First-principles data

Task: estimate the WC result for Ag₂SrP₄ [I4/mmm, no. 139] (on the lattice of SrPd2P4).
Answer: computed band gap 0.0 eV

Task: estimate the BEEF-vdW result for ordered Sc₀.₅Ga₀.₂₅Al₀.₂₅N [I-4, no. 82] (+0.8% biaxial strain in the (001) plane).
Answer: computed smallest direct gap 3.071 eV

Task: estimate the LDA result for MgPb2SnSe4 [C2/m].
Answer: volume 25 Å³/atom

Q: What does HISS give for Nb₂MoN₃ [Cm, no. 8]?
A: The computed band gap is 0.0 eV.

Q: What does PBEsol give for SnAlMn [Pnma, no. 62]?
A: The computed smallest direct gap is 0.481 eV.

Q: What does BLYP give for GaZn₂La₃ [P4/mmm, no. 123] (-0.75% biaxial strain in the (100) plane)?
A: The volume is 28 Å³/atom.

Task: estimate the SevenNet-l3i5 (machine-learned potential) result for GaCuCaSr [R3m, no. 160].
Answer: lowest optical phonon at the zone centre (negative if imaginary) 79.86 cm⁻¹

Task: estimate the PBEsol result for ordered AgGaSe₀.₅Te₁.₅ [C2, no. 5] (remark: doubtful: the gap is so narrow that the bands may be inverted).
Answer: hole mass (harmonic mean over directions) 0.075 m_e

Q: What does PET-OMat-S (machine-learned potential) give for Co₇Rh [Fm-3m, no. 225]?
A: The formation energy is 0.0 eV/atom.

Task: estimate the PBEsol result for Zn₅MgS₄Se₂ [P3m1, no. 156] (-1% biaxial strain in the (0001) plane).
Answer: volume 20 Å³/atom

Q: What does MACE-MPA-0 (machine-learned potential) give for ZnMnGe [I4/mmm, no. 139]?
A: The highest zone-centre vibration of the computed cell is 214.5 cm⁻¹.

Task: estimate the r²SCAN result for Ag₆SrF₈ [R-3, no. 148] (+3% uniaxial strain along [1-100], other dimensions held).
Answer: computed band gap 1.2 eV